Simulation summary

crystal & space group & system & method & remark & surface energy [J m⁻²] \\
\hline
Mn₈Ge & Fmmm & (113) slab & r2SCAN & - & 1.59 \\
Li₆ZnGe₂ & P3m1 & (101̄0) slab & r2SCAN & - & 0.54 \\
K2ZnGeTe4 & I-42m & (100) surface & r2SCAN & - & 0.22 \\
FeNiAl₅ & Cmcm & (100) slab, no spin & r2SCAN & - & 1.68 \\
wurtzite CdS & P63mc & (21-30) surface & r2SCAN & - & 0.44 \\
Cu₂AlSi₂ & P4/nmm & (112) slab & r2SCAN & - & 0.90 \\
HfSe & P-6m2 & (11-20) surface & r²SCAN+rVV10 & - & 1.88 \\
NiPdTe & P4/nmm & (001) surface, no spin & r2SCAN & - & 0.45 \\
Ba₂Cu₂ThS₅ & C2/m & (311̄) slab & r2SCAN & - & 0.47 \\
BiTiNbO6 & P1 & (012) surface & r2SCAN & - & 0.84 \\
Sr₆ZrO₈ & Fm3̄m & (111) slab & r2SCAN & - & 1.23 \\
double perovskite Ba2MgWO6 & Fm-3m & (110) surface & r²SCAN+rVV10 & - & 1.37 \\
Tl₂MoF₅ & C2/c & (310) slab & r²SCAN+U & - & 0.23 \\
Ba₂ZnS₃ & Pnma & (101) slab & r2SCAN & - & 0.55 \\
SrTi(AsO4)2 & C2/m & (201) surface & r2SCAN & - & 0.72 \\
RbLiZn₃O₄ & Cm & (101̄) slab & r2SCAN & may be polar & 0.72 \\
RbCO₂N₄ & P1̄ & (100) slab & r2SCAN & - & 0.18 \\
MgSc₄S₇ & Cm & (101) slab & r²SCAN+rVV10 & - & 0.68 \\
Ca₂HoTaO₆ & P2₁/c & (111̄) slab & r2SCAN & - & 1.32 \\
Sr3CaSi8 & R32 & (11-23) surface & r2SCAN & - & 0.82 \\
MgHgZn₂S₄ & I4̄ & (001) slab & r2SCAN & - & 0.69 \\
tetragonal magnesium difluoride & - & (210) slab & r2SCAN & - & 0.93 \\
KTbCdTe3 & Cmcm & (010) surface & r²SCAN+rVV10 & - & 0.27 \\
CuSi & Immm & (001) slab & r2SCAN & - & 0.81 \\
chalcopyrite CGSe & I4̄2d & (102) slab & r2SCAN & - & 0.48 \\
TiMnSn₄ & P6₂22 & (101̄1) slab & r2SCAN & - & 0.81 \\
Ba₄PdO₆ & R3̄c & (011̄2) slab & r2SCAN & - & 0.89 \\
Ca₃RhGa₃ & C2/m & (201̄) slab & r2SCAN & - & 0.57 \\
Mg3Ga3Al & Imm2 & (114) surface & r2SCAN & - & 0.77 \\
HfCo₂Si₂ & I4/mmm & (104) slab, no spin & r2SCAN & - & 2.26 \\
Rb2Zn3O4 & C2/c & (010) surface & r2SCAN & - & 0.47 \\
Sc4BS3 & R-3m & (01-18) surface & r2SCAN & - & 0.83 \\